Calculated properties

With DFT (r2SCAN), we obtain for a (100)-oriented surface of SrB4S7 (space group Pmn2_1) (outermost layer SrS, subsurface BS2, from the bulk band edges) an electron affinity of 1.67 eV.

Calculations on a (103)-oriented surface of ULiN2 (space group I4_1/amd) (outermost layer Li, subsurface half a layer of N and N, from the bulk band edges) with DFT (r2SCAN) yield an electron affinity of 2.22 eV.

With r²SCAN+rVV10, we obtain for a (130)-oriented surface of ordered SnTe0.2Se0.8 (space group I4) (outermost layer Sn5TeSe4, subsurface Sn5TeSe4, from the bulk band edges) an electron affinity of 3.75 eV.

Calculations on a (110)-oriented surface of Ga2SeS2 (space group I4_1md) (outermost layer Ga, subsurface half a layer of S and Se, from the bulk band edges) with hybrid DFT (HSE06) yield an electron affinity of 2.95 eV.

With r²SCAN+U, we obtain for a (11-1)-oriented surface of α-nickel molybdate (space group C2/m) (outermost layer 2 O, subsurface O, from the bulk band edges) an electron affinity of 3.96 eV.

With hybrid DFT (HSE06), we obtain for a (10-12)-oriented surface of ZnCdSeS (space group P3m1) (outermost layer half a layer of S, subsurface Zn, from the bulk band edges) an electron affinity of 4.76 eV.

Calculations on the (10-1) surface of K4Ti3S14 (space group C2/c) (ending in S over K, from the bulk band edges) with DFT (r2SCAN) yield an electron affinity of 3.34 eV.

With r²SCAN+rVV10, we obtain for a (101)-oriented surface of AlInCu2Te4 (space group I-4) (outermost layer Cu, subsurface Te and Cu, from the bulk band edges) an electron affinity of 3.89 eV.

Calculations on a (010)-oriented surface of strontium metaborate (space group Pbcn) (outermost layer 2 O, subsurface 2 B, from the bulk band edges) with DFT (r2SCAN) yield an electron affinity of 1.20 eV.

Calculations on a (010)-oriented surface of BiLa3O3 (space group C2/m) (outermost layer BiLa3O3, subsurface BiLa3O3, from the bulk band edges) with DFT (r2SCAN) yield an electron affinity of 1.70 eV.

Calculations on a (10-10)-oriented surface of SnAgLa3S7 (space group P6_3) (outermost layer half a layer of Ag, subsurface 2 S, from the bulk band edges) with DFT (r2SCAN) yield an electron affinity of 2.81 eV.

Calculations on a (10-10)-oriented surface of MgBa2H6 (space group P-3m1) (outermost layer BaH, subsurface 2 H, from the bulk band edges) with DFT (r2SCAN) yield an electron affinity of -0.18 eV.

Calculations on a (10-1)-oriented surface of GdNO5H2 (space group P2_1) (outermost layer 2 O, subsurface H, from the bulk band edges) with hybrid DFT (HSE06) yield an electron affinity of 2.53 eV.

With hybrid DFT (HSE06), we obtain for a (01-12)-oriented surface of Zr3Tl2OF12 (space group R-3m) (outermost layer Tl2F2, subsurface 2 F, Zr, F, TlF2 and F, from the bulk band edges) an electron affinity of 1.57 eV.

With hybrid DFT (HSE06), we obtain for a (012)-oriented surface of SbAsSe3 (space group P2_1/m) (outermost layer half a layer of Se, subsurface As, from the bulk band edges) an electron affinity of 5.08 eV.

With DFT (r2SCAN), we obtain for the (10-11) surface of Ba2LaFe3O9 (space group P-3m1) (ending in half a plane of FeO2 over O, from the bulk band edges) an electron affinity of 4.07 eV.